1. BiCa4ClTe2 in #139: r2SCAN mean electronic relative permittivity 6.249, long-wavelength refractive index (mean over directions) 2.500
2. Mg3S3SeZn in #25: r2SCAN+D4 mean electronic relative permittivity 4.284, long-wavelength refractive index (mean over directions) 2.070
3. AgAl2CuS4 in #121: r2SCAN mean electronic relative permittivity 5.648, long-wavelength refractive index (mean over directions) 2.377
4. ordered Mg0.5Cd0.5O in #160, under 2 GPa pressure: r2SCAN (remark: doubtful) mean electronic relative permittivity 3.979, long-wavelength refractive index (mean over directions) 1.995
5. HP-Bi2O3 in P31c, +1.6% biaxial strain in the (0001) plane: AK13 mean electronic relative permittivity 5.697, long-wavelength refractive index (mean over directions) 2.387, birefringence (extraordinary less ordinary index) 0.048 [experiment: unstrained Bi2O3 (α (bismite), P21/c): refractive index = 2.42 (at 589 nm)]
6. Ag2ZnSiS2Se2 in C2: PBEsol (remark: doubtful) mean electronic relative permittivity 7.868, long-wavelength refractive index (mean over directions) 2.805
7. TeAsI in P63mc: LDA (remark: doubtful) mean electronic relative permittivity 19.10, long-wavelength refractive index (mean over directions) 4.370
8. AsBeCs2PRb2 in #160, +0.75% isotropic strain within the (0001) plane: PBEsol (remark: doubtful) mean electronic relative permittivity 4.940, long-wavelength refractive index (mean over directions) 2.223
9. CaO8SrW2 in #82: r2SCAN+D3(BJ) mean electronic relative permittivity 3.501, long-wavelength refractive index (mean over directions) 1.871, birefringence (extraordinary less ordinary index) 0.011
10. BiIrS in #29: PBEsol (remark: doubtful) mean electronic relative permittivity 22.85, mean lattice thermal conductivity at 300 K 16.72 W/(m K), mean lattice thermal conductivity at 300 K with a single isotope of each element 16.88 W/(m K), long-wavelength refractive index (mean over directions) 4.780
11. Mg3ZnSe4 in I-42m: AK13 mean electronic relative permittivity 4.042, long-wavelength refractive index (mean over directions) 2.010, birefringence (extraordinary less ordinary index) 0.001
12. CdPbSe2 in #115: PBEsol (remark: doubtful) mean electronic relative permittivity 8.316, long-wavelength refractive index (mean over directions) 2.884
13. Br2F2KRb in #63: r2SCAN+D3(BJ)-ATM mean electronic relative permittivity 2.705, long-wavelength refractive index (mean over directions) 1.645
14. Cd4S3Se in Pmm2: PBEsol (remark: doubtful) mean electronic relative permittivity 6.840
15. Mg2Zn5O7 in R3m: PBEsol (remark: doubtful) mean electronic relative permittivity 4.484, mean lattice thermal conductivity at 300 K 28.61 W/(m K), lattice thermal conductivity across the c axis at 300 K 32.17 W/(m K), lattice thermal conductivity along the c axis at 300 K 21.47 W/(m K), mean lattice thermal conductivity at 300 K with a single isotope of each element 30.89 W/(m K), long-wavelength refractive index (mean over directions) 2.118
16. MgHgI2 in P63/mmc: PBEsol mean electronic relative permittivity 3.853, long-wavelength refractive index (mean over directions) 1.963, birefringence (extraordinary less ordinary index) -0.161
17. BrClFr2I4K4 in #8: PBEsol mean electronic relative permittivity 2.893, long-wavelength refractive index (mean over directions) 1.701
18. CsMg2NaP2 in #99: PBEsol (remark: doubtful) mean electronic relative permittivity 6.700, long-wavelength refractive index (mean over directions) 2.588
19. In4La3O12Y in #6: r2SCAN mean electronic relative permittivity 4.421, long-wavelength refractive index (mean over directions) 2.103
20. ordered GaP0.2As0.8 in #82: PBEsol (remark: doubtful) mean electronic relative permittivity 13.21, mean lattice thermal conductivity at 300 K 30.09 W/(m K), lattice thermal conductivity across the c axis at 300 K 30.25 W/(m K), lattice thermal conductivity along the c axis at 300 K 29.79 W/(m K), mean lattice thermal conductivity at 300 K with a single isotope of each element 30.52 W/(m K), long-wavelength refractive index (mean over directions) 3.634 [experiment: GaP0.2As0.8 (alloy, F-43m): thermal conductivity = 0.2 W/(cm K) (polycrystal, 273 K, Te-, Se- or Si-doped, n = 2-4e18 cm-3)]
21. ordered Cs0.2K0.8Cl in #71: LDA mean electronic relative permittivity 2.424, long-wavelength refractive index (mean over directions) 1.557
22. BeMgSe2 in #122: LDA mean electronic relative permittivity 5.569, long-wavelength refractive index (mean over directions) 2.360, birefringence (extraordinary less ordinary index) -0.013
23. zinc-blende boron phosphide in #216: BLYP mean electronic relative permittivity 8.811, long-wavelength refractive index (mean over directions) 2.968, birefringence (extraordinary less ordinary index) 0.000 [experiment: electronic permittivity = 7.8 (300 K), refractive index = 3.32 (at 488 nm, 298 K, Brewster angle)]
24. α′-gallium(III) sulfide in #9, ε_biax = +2.4% in the (001) plane, all other strains zero: r2SCAN+D4 mean electronic relative permittivity 5.307, long-wavelength refractive index (mean over directions) 2.304 [experiment: unstrained Ga2S3 (γ, F-43m): electronic permittivity = 5.8 (298 K, infrared reflectivity)]